With r2SCAN, we obtain for beta-molybdenum monoboride an elastic constant C11 of 558 GPa, an elastic constant C12 of 216 GPa, an elastic constant C13 of 186 GPa, an elastic constant C22 of 548 GPa, an elastic constant C23 of 211 GPa and an elastic constant C33 of 585 GPa.
Calculations on triclinic IrCuF6 (space group P-1) with r2SCAN yield an elastic constant C11 of 72.6 GPa, an elastic constant C12 of 17.7 GPa, an elastic constant C13 of 39.9 GPa, an elastic constant C22 of 50.3 GPa, an elastic constant C23 of 33.4 GPa and an elastic constant C33 of 89.9 GPa.
Calculations on trigonal Y3AsTe2 (space group P-3m1) with r2SCAN+rVV10 yield an elastic constant C11 of 124 GPa, an elastic constant C12 of 35.6 GPa, an elastic constant C13 of 55.6 GPa, an elastic constant C33 of 102 GPa, an elastic constant C44 of 59.3 GPa and an elastic constant C14 of 24.9 GPa.
Calculations on monoclinic Ir3Rh3Mg2B4 (space group Pm) with r2SCAN yield an elastic constant C44 of 124 GPa, an elastic constant C55 of 94.8 GPa, an elastic constant C66 of 101 GPa, an elastic constant C15 of -1.6 GPa, an elastic constant C25 of 0.2 GPa and an elastic constant C35 of -1.3 GPa.
Calculations on triclinic C12H12Cl2CuN4O10 (space group P-1) with r2SCAN+rVV10 yield an elastic constant C44 of 9.5 GPa, an elastic constant C55 of 9.6 GPa, an elastic constant C66 of 8.8 GPa, an elastic constant C14 of -0.6 GPa, an elastic constant C15 of -4.5 GPa and an elastic constant C16 of -2.1 GPa.
Calculations on orthorhombic Rh3Ni3Hf2 (space group Pmmm) with r2SCAN yield an elastic constant C44 of 134 GPa, an elastic constant C55 of 130 GPa and an elastic constant C66 of 140 GPa.
With r2SCAN, we obtain for monoclinic Rb2Be(SO4)2·2H2O (space group P21/c) an elastic constant C11 of 51.2 GPa, an elastic constant C12 of 24.3 GPa, an elastic constant C13 of 12.1 GPa, an elastic constant C22 of 52.1 GPa, an elastic constant C23 of 12.6 GPa and an elastic constant C33 of 54.7 GPa.
With r2SCAN, we obtain for orthorhombic NbSr5N5 (space group Pbcm) an elastic constant C11 of 137 GPa, an elastic constant C12 of 40.6 GPa, an elastic constant C13 of 55.9 GPa, an elastic constant C22 of 146 GPa, an elastic constant C23 of 50.0 GPa and an elastic constant C33 of 130 GPa.
With r2SCAN, we obtain for monoclinic Zn3BaGe2 (space group C2/m) an elastic constant C44 of 22.1 GPa, an elastic constant C55 of 31.7 GPa, an elastic constant C66 of 15.9 GPa, an elastic constant C15 of -12.9 GPa, an elastic constant C25 of 2.0 GPa and an elastic constant C35 of 9.3 GPa.
Calculations on orthorhombic SnTmGe (space group Cmcm) with r2SCAN yield an elastic constant C44 of 44.1 GPa, an elastic constant C55 of 76.5 GPa and an elastic constant C66 of 49.6 GPa.
With r2SCAN, we obtain for orthorhombic Pa2CrPbO8 (space group Cmmm) an elastic constant C11 of 332 GPa, an elastic constant C12 of 16.6 GPa, an elastic constant C13 of 118 GPa, an elastic constant C22 of 236 GPa, an elastic constant C23 of 136 GPa and an elastic constant C33 of 360 GPa.
With r2SCAN, we obtain for orthorhombic Rh5Mo4V (space group Pmmm) an elastic constant C44 of 165 GPa, an elastic constant C55 of 61.0 GPa and an elastic constant C66 of 179 GPa.
With r2SCAN, we obtain for rhombohedral Pt4Nd3 (space group R-3) an elastic constant C11 of 140 GPa, an elastic constant C12 of 89.5 GPa, an elastic constant C13 of 90.8 GPa, an elastic constant C33 of 171 GPa, an elastic constant C44 of 31.7 GPa and an elastic constant C14 of 0.2 GPa.
With r2SCAN, we obtain for BaSr4Au2O8 (space group I4/mmm) an elastic constant C11 of 163 GPa, an elastic constant C12 of 125 GPa, an elastic constant C13 of 37.4 GPa, an elastic constant C33 of 181 GPa, an elastic constant C44 of 24.4 GPa and an elastic constant C66 of 76.0 GPa.
With r2SCAN, we obtain for tetragonal Zn2Ir4TiGe (space group P4/mmm) an elastic constant C11 of 372 GPa, an elastic constant C12 of 145 GPa, an elastic constant C13 of 241 GPa, an elastic constant C33 of 239 GPa, an elastic constant C44 of 109 GPa and an elastic constant C66 of 96.7 GPa.
Calculations on monoclinic Ag2NiY8 (space group C2/m) with r2SCAN yield an elastic constant C11 of 80.5 GPa, an elastic constant C12 of 32.9 GPa, an elastic constant C13 of 43.3 GPa, an elastic constant C22 of 90.6 GPa, an elastic constant C23 of 36.2 GPa and an elastic constant C33 of 81.5 GPa.
With r2SCAN, we obtain for Ca5Al2Si2N8 (space group Pbcn) an elastic constant C11 of 238 GPa, an elastic constant C12 of 97.4 GPa, an elastic constant C13 of 61.8 GPa, an elastic constant C22 of 253 GPa, an elastic constant C23 of 72.4 GPa and an elastic constant C33 of 282 GPa.
With r2SCAN, we obtain for ZrNiRuZn (space group Pmmm) an elastic constant C44 of 107 GPa, an elastic constant C55 of 97.2 GPa and an elastic constant C66 of 79.2 GPa.
With r2SCAN, we obtain for orthorhombic Sn2FeMg (space group Cmcm) an elastic constant C11 of 66.5 GPa, an elastic constant C12 of 52.7 GPa, an elastic constant C13 of 52.9 GPa, an elastic constant C22 of 114 GPa, an elastic constant C23 of 35.9 GPa and an elastic constant C33 of 121 GPa.
Calculations on rhombohedral Pt4Ho3 (space group R-3) with r2SCAN yield an elastic constant C15 of -4.1 GPa.
Calculations on C4H12N2O13Sr2 (space group P-1) with r2SCAN+rVV10 yield an elastic constant C44 of 8.2 GPa, an elastic constant C55 of 15.1 GPa, an elastic constant C66 of 8.9 GPa, an elastic constant C14 of -2.7 GPa, an elastic constant C15 of 2.8 GPa and an elastic constant C16 of 0.5 GPa.
Calculations on orthorhombic Fe2ThSiC (space group Cmcm) with r2SCAN yield an elastic constant C11 of 259 GPa, an elastic constant C12 of 95.7 GPa, an elastic constant C13 of 111 GPa, an elastic constant C22 of 282 GPa, an elastic constant C23 of 51.2 GPa and an elastic constant C33 of 250 GPa.
Calculations on monoclinic RuNi3Si4 (space group Pm) with r2SCAN yield an elastic constant C44 of 128 GPa, an elastic constant C55 of 141 GPa, an elastic constant C66 of 137 GPa, an elastic constant C15 of 5.8 GPa, an elastic constant C25 of -1.1 GPa and an elastic constant C35 of -1.2 GPa.
With r2SCAN, we obtain for orthorhombic EuRbPO4 (space group Pnma) an elastic constant C11 of 132 GPa, an elastic constant C12 of 41.7 GPa, an elastic constant C13 of 22.8 GPa, an elastic constant C22 of 117 GPa, an elastic constant C23 of 51.8 GPa and an elastic constant C33 of 94.4 GPa.
With r2SCAN, we obtain for orthorhombic AlVSc (space group Imma) an elastic constant C44 of 77.0 GPa, an elastic constant C55 of 70.0 GPa and an elastic constant C66 of 51.8 GPa.
Calculations on Mn3(PO4)2 (space group P21/c) with r2SCAN+U yield an elastic constant C11 of 162 GPa, an elastic constant C12 of 74.0 GPa, an elastic constant C13 of 56.2 GPa, an elastic constant C22 of 119 GPa, an elastic constant C23 of 42.8 GPa and an elastic constant C33 of 75.4 GPa.
With r2SCAN+rVV10, we obtain for triclinic C12H14N2O6P2Zn (space group P-1) an elastic constant C44 of 11.7 GPa, an elastic constant C55 of 19.3 GPa, an elastic constant C66 of 15.2 GPa, an elastic constant C14 of -3.0 GPa, an elastic constant C15 of -3.4 GPa and an elastic constant C16 of 0.8 GPa.
Calculations on tetragonal ZnPtRhNb (space group I-4m2) with r2SCAN yield an elastic constant C11 of 276 GPa, an elastic constant C12 of 217 GPa, an elastic constant C13 of 178 GPa, an elastic constant C33 of 368 GPa, an elastic constant C44 of 83.7 GPa and an elastic constant C66 of 167 GPa.
Calculations on tetragonal W6VNb (space group P4/mmm) with r2SCAN yield an elastic constant C11 of 447 GPa, an elastic constant C12 of 227 GPa, an elastic constant C13 of 185 GPa, an elastic constant C33 of 488 GPa, an elastic constant C44 of 111 GPa and an elastic constant C66 of 154 GPa.
Calculations on CaLa2Rh2 (space group P4/mbm) with r2SCAN yield an elastic constant C11 of 83.3 GPa, an elastic constant C12 of 59.2 GPa, an elastic constant C13 of 52.5 GPa, an elastic constant C33 of 97.0 GPa, an elastic constant C44 of 13.2 GPa and an elastic constant C66 of 26.3 GPa.
With r2SCAN, we obtain for tetragonal MnV8 (space group I4/mmm) an elastic constant C11 of 254 GPa, an elastic constant C12 of 85.3 GPa, an elastic constant C13 of 94.4 GPa, an elastic constant C33 of 226 GPa, an elastic constant C44 of 11.5 GPa and an elastic constant C66 of 14.0 GPa.
With r2SCAN+U, we obtain for MgMn5Ti(PO4)6 (space group P1) an elastic constant C24 of 0.7 GPa, an elastic constant C25 of 0.2 GPa, an elastic constant C26 of 17.1 GPa, an elastic constant C34 of -3.5 GPa, an elastic constant C35 of 12.3 GPa and an elastic constant C36 of 4.7 GPa.